DFT results

When lithium gallium disulfide(100) surface [Pmn21, #31] (thickness t = 5.7 Å) is calculated with DFT (LDA), the IP is 6.20 eV.